- hafnium iridium silicide HfIrSi<sub>2</sub> [No. 51]: DFT-PBE mass density 11.09 g/cc, avg. NN distance r<sub>NN</sub> 2.558 Å, lattice constant a 7.435 Å, unit-cell parameter b 3.607 Å, lattice constant c 4.767 Å, ⟨d⟩ from the Ir site to its 6 NNs 2.560 Å
- zirconium chromium nitride ZrCrN<sub>2</sub> [No. 123]: DFT-PBEsol mass density 6.743 g/cc, avg. NN distance r<sub>NN</sub> 2.177 Å, lattice constant a 3.112 Å, lattice constant c 4.355 Å, ⟨d⟩ from the Cr site to its 6 NNs 2.193 Å